DFT results

When Cu<sub>3</sub>Se<sub>2</sub>S(010) (space group Cmcm, No. 63) is calculated with r²SCAN, the surface energy σ is 0.41 J/m2. When the (001) surface of Na<sub>3</sub>BO<sub>3</sub> (sodium orthoborate) (space group P2<sub>1</sub>/c, No. 14) is calculated with r²SCAN, the surface energy σ is 0.65 J/m2. When Mn<sub>2</sub>FeN<sub>3</sub>(130) (space group C2/c, No. 15) is calculated with r²SCAN, the surface energy σ is 1.16 J/m2. When Ag<sub>12</sub>Cu<sub>4</sub>TeBr<sub>15</sub>(211) (space group I-43m, No. 217) is calculated with r²SCAN (remark: perhaps lowered by a distortion), the surface energy σ is 0.10 J/m2.